Simulation summary

subsurface interstitial H under the Ir(111) surface, the most weakly bound atom of an adsorbed layer of 10.3 H atoms/nm² (6 per cell), with the others left on the surface, most stable site up to 2.15 Å deep / RPBE on rescaled rev-vdW-DF2 geometries (remark: the same calculation in rev-vdW-DF2 missed its lab check on pure metals; metastable, as a structure with another adatom moved lies lower) / energy relative to the H adatom 1.35 eV
subsurface interstitial H under the Ru/Si-terminated CsCl-type RuSi(110) surface, the most weakly bound atom of an adsorbed layer of 9.6 H atoms/nm² (7 per cell), with the others left on the surface, most stable site 2.15 to 4.3 Å deep / r²SCAN+rVV10 on rescaled rev-vdW-DF2 geometries (remark: the same calculation in rev-vdW-DF2 missed its lab check on pure metals) / energy relative to the H adatom 1.84 eV